1. cobalt adatom on copper (100): transition-state theory on RPBE with r²SCAN+rVV10's prefactor (remark: the same calculation in r2SCAN+rVV10 missed its lab check on barriers) k_hop per path along the easiest direction (T = 25 °C) 780 s⁻¹, k_hop per path along the easiest direction (T = 100 °C) 68000 s⁻¹, k_hop per path along the easiest direction (T = 250 °C) 1.1e+07 s⁻¹, k_hop per path along the easiest direction (T = 400 °C) 1.9e+08 s⁻¹